| Formula | Symmetry | Theory | Volume [Å³/atom] |
|---|---|---|---|
| Tl3Ac2PuSe6 | C2/m | r2SCAN+rVV10 | 32.5 |
| Ag2TcBr6 | R-3 | r2SCAN+rVV10 | 26.7 |
| Sc₄SnC₂Bi | P6̄m2 | r²SCAN | 18.5 |
| CuAu₂Zn₃ | Cmmm | r²SCAN | 14.7 |